Crystal & Space group & System & Functional & Remark & Electron effective mass m* [m_e] \\
\hline
BaLu$_{4}$O$_{9}$Sr$_{2}$ & R3, no. 146 & - & r²SCAN & - & 0.43 \\
Br$_{2}$ClGeIRb$_{2}$ & Immm, no. 71 & - & HSE06 & - & 0.14 \\
AlGaSe$_{4}$Zn & Imma, no. 74 & - & LDA & - & 0.17 \\
As$_{2}$SSe$_{2}$ & R$\bar{3}$m, no. 166 & - & HSEsol & - & 0.14 \\
AsN$_{2}$O$_{2}$Sb & P1, no. 1 & - & vdW-DF2 & - & 0.51 \\
CdZnSiGeAs4 & I-4 & - & HSEsol & - & 0.08 \\
CsKNa$_{2}$Se$_{2}$ & P4mm, no. 99 & - & vdW-DF3-opt2 & - & 0.24 \\
CoI$_{3}$ & R$\bar{3}$, no. 148 & - & TM & - & 2.08 \\
As$_{4}$Cd$_{2}$MgO$_{4}$Y$_{4}$Zn & I$\bar{4}$2m, no. 121 & - & r²SCAN & - & 1.05 \\
Bi$_{2}$Ge$_{2}$S$_{5}$ & P$\bar{3}$m1, no. 164 & - & TPSS & - & 0.22 \\
spinel magnesium orthogermanate & - & - & AM05 & - & 0.33 \\
AlAs$_{3}$BGa & Pm, no. 6 & - & r²SCAN & - & 0.30 \\
germanium(II) selenide & R$\bar{3}$m, no. 166 & free-standing 2D crystal, 3 layers & HSE06 & - & 0.27 \\
H4AlInCl10 & P1 & - & LDA & - & 1.27 \\
CoPS & Pmn21 & - & mBEEF & - & 0.79 \\
cobalt(II) fluorosulfate & P$\bar{3}$, no. 147 & free-standing 2D crystal, 1 layer & HISS & - & 5.76 \\
Br$_{3}$K$_{2}$Rb & P$\bar{3}$m1, no. 164 & - & EV93 & - & 0.42 \\
Hf$_{3}$O$_{7}$Pb & P2$_{1}$/m, no. 11 & - & r²SCAN & - & 0.88 \\
As$_{2}$Cs$_{2}$Ga$_{2}$O & C2/m, no. 12 & - & r²SCAN & - & 0.30 \\
Nb$_{2}$O$_{8}$Pb$_{3}$ & R$\bar{3}$m, no. 166 & - & PBEsol & - & 1.43 \\
half-Heusler GeIrTa & - & - & r²SCAN & - & 0.28 \\
Ba3CaZn2N2Sb2 & Pm & - & WC & - & 0.82 \\
CdHg$_{2}$S$_{3}$ & Cc, no. 9 & - & r²SCAN & - & 0.05 \\
IScTe & Pmmn, no. 59 & free-standing 2D crystal, 2 layers & HISS & doubtful & 0.45 \\